Computed values

At the r2SCAN level, the interface between Zn and P-passivated 2-plane ZnS supported on Si(110) shows an electron SBH of 1.15 eV.

According to PBEsol interface lineup with HSE06 bulk band edges including spin-orbit coupling, Y3Si5-contacted silicon at a doping level of 3×10²⁰/cm³ has an electron SBH of 0.363 eV.

According to LDA, Sc3Si5-contacted silicon at a doping level of 3×10²⁰/cm³ has an electron SBH of -0.0209 eV, a work of separation (WoS) of 2.85 J/m2, a penetration of EF into the bands of the slab of 0.021 eV and a log10 specific contact resistivity, p-type of -8.54 Ω cm².

According to r2SCAN, type-A epitaxial NiSi2 on 3 × 10²⁰ cm⁻³ doped Si with 1/3 aluminum occupancy in plane 2 has an electron SBH of 0.854 eV, a penetration of EF into the bands of the slab of 0.094 eV and a log10 specific contact resistivity, p-type of -9.24 Ω cm².

At the PBE level, the La/3-layer BeSe/Si(110) heterostructure shows an electron SBH of 0.463 eV, a work of separation (WoS) of 1.30 J/m2 and a pinning factor S of 0.33.

At the PBE level, the junction between Ir and the P-covered (110) face of GaP shows an electron SBH of 1.01 eV, a log10 of the mid-gap state density of 13.91 per eV and cm² and a work of separation (WoS) of 1.21 J/m2.

According to r2SCAN, B-type CoSi2/Si (1/3 As in plane 2, doping 3 × 10²⁰ cm⁻³) has an electron SBH of 0.221 eV, a penetration of EF into the bands of the slab of 0.00 eV and a log10 specific contact resistivity, p-type of -8.46 Ω cm².

According to r2SCAN, the Au electrode on GaAs(110) with a spacer of BeTe 3 planes thick has an electron SBH of 1.11 eV.

At the PBE level, Pt on H on GaP(110) shows an electron SBH of 1.36 eV, a work of separation (WoS) of 2.15 J/m2 and a pinning factor S of 0.57.

According to PBE, Ca on 3-plane MgS on GaP(110) has an electron SBH of 1.49 eV, a log10 of the mid-gap state density of 12.31 per eV and cm² and a work of separation (WoS) of 1.34 J/m2.

At the LDA level, the Ti electrode on GaP(110) with a spacer of MgS 2 planes thick shows an electron SBH of 1.78 eV, a log10 of the mid-gap state density of 13.05 per eV and cm², a work of separation (WoS) of 1.53 J/m2 and a pinning factor S of 0.26.

At the LDA level, the Pt/3-layer ZnSe/Ge(110) heterostructure shows an electron SBH of 0.773 eV, a log10 of the mid-gap state density of 13.40 per eV and cm² and a work of separation (WoS) of 1.13 J/m2.

According to PBE, the Ca/3-layer BeSe/Si(110) heterostructure has an electron SBH of 0.453 eV, a log10 of the mid-gap state density of 13.18 per eV and cm² and a work of separation (WoS) of 1.36 J/m2.

At the LDA level, the Ca–GaP(110) junction with its 3-plane ZnS interlayer terminated by H on the Ca side shows an electron SBH of 0.921 eV and a log10 of the mid-gap state density of 12.31 per eV and cm².

According to LDA, the Ti electrode on GaAs(110) with a spacer of MgS 3 planes thick has an electron SBH of 1.27 eV and a work of separation (WoS) of 1.50 J/m2.

According to r2SCAN, Zn on H-terminated 1-atomic-layer Si on GaP(110) has an electron SBH of 1.07 eV.